First-principles data

rutile (TiO2), Rh_Ti defect, charge +1, spin 1, about Cs symmetry, nucleus: Ti with 6 O at 1.92 to 2.04 Å, 2.99 Å from the atom with the most spin, mean of 2 alike by PBEsol on HSE06 geometries (remark: hardly checked against measurements for such a metal) -> ⁴⁷Ti isotropic hyperfine coupling constant 0.62 MHz, axial component of the ⁴⁷Ti hyperfine tensor, (A∥ − a_iso)/2 -0.12 MHz